crystal & symmetry & system & theory & result \\
\hline
rhabdophane-type CePO$_4$ & - & (10$\bar{1}$0) slab, on: cation & r2SCAN+U & E$_{ads}$(H$_2$O) on a metal or metalloid ion -0.86 eV; E$_{ads}$(NH$_3$) on a metal or metalloid ion -0.98 eV; cation-site adsorption energy of H$_2$O relative to that of NH$_3$ 0.12 eV \\
TiTaW$_6$Hg & P4/nmm & - & DFT-r2SCAN & cell volume per atom 16.7 Å³/atom \\
TaNi$_2$Pt & Pmn2$_1$ & (100) slab, no spin & DFT-r2SCAN & E$_{vac}$ − E$_F$ 4.93 eV \\
La2YThN4 & P2/c & - & DFT-r2SCAN & modulus of elasticity in shear 84 GPa; Young's modulus of elasticity 213 GPa \\
Hf3SnC2 & P63/mmc & - & DFT-r2SCAN & modulus of elasticity in shear 119 GPa; Young's modulus of elasticity 290 GPa \\
ordered K$_{1.75}$Li$_{0.25}$Pb$_2$O$_3$ & P1 & - & DFT-HSE06 & calculated band gap 2.31 eV \\
RbGaC$_9$Te$_2$ & Pmna & - & r2SCAN+rVV10 & total magnetic moment per atom 0.00 μB/atom \\
Tm$_3$AlO$_6$ & Cmc2$_1$ & interstitial ruthenium & the study of a defect (r2SCAN, against HSE06's band edges) & defect formation energy at mid-gap under the most favorable growth conditions 5.67 eV; interstitial incorporation energy of ruthenium from its elemental phase, with the Fermi level at the centre of the band gap 5.67 eV \\